Calculations on GaAg2TlTe4 (space group I-4) with the study of doping limits (r2SCAN, against HSE06's band edges) yield an n-type Fermi-level limit below EC of -0.13 eV and a p-type pinning level E_pin − E_VBM of -0.09 eV.

With the study of doping limits (r2SCAN+rVV10, against HSE06's band edges), we obtain for ZnAg2SiS4 (space group Pc) an n-type Fermi-level limit below EC of 1.24 eV, a p-type pinning level E_pin − E_VBM of 0.33 eV and a larger of the n-type and p-type doping limits of 1.24 eV.

With the study of doping limits (r2SCAN, against HSE06's band edges), we obtain for InGa2AlO6 (space group Pna21) an n-type Fermi-level limit below EC of -0.46 eV.

Calculations on Hg2MgTe3 (space group Cc) with the study of doping limits (r2SCAN, against HSE06's band edges) yield an n-type Fermi-level limit below EC of -0.24 eV, a p-type pinning level E_pin − E_VBM of 0.03 eV and a lesser of the p-type doping limit above EV and the n-type doping limit below EC of -0.24 eV.

With the study of doping limits (r2SCAN, against HSE06's band edges), we obtain for ordered Cd0.8Zn0.2O (space group R3m) an n-type Fermi-level limit below EC of -2.12 eV and a p-type pinning level E_pin − E_VBM of 0.78 eV.

Calculations on ordered Cd0.8Zn0.2Se (space group R3m) with the study of doping limits (r2SCAN+rVV10, against HSE06's band edges) yield an n-type Fermi-level limit below EC of -0.62 eV and a p-type pinning level E_pin − E_VBM of -0.25 eV.

With the study of doping limits (r2SCAN+rVV10, against HSE06's band edges), we obtain for InKBr3 (space group P-3) an n-type Fermi-level limit below EC of 0.66 eV.

Calculations on Gd2S3-type Sc2O3 (space group Pnma) with the study of doping limits (r2SCAN, against HSE06's band edges) yield an n-type Fermi-level limit below EC of -0.78 eV and a p-type pinning level E_pin − E_VBM of 1.04 eV.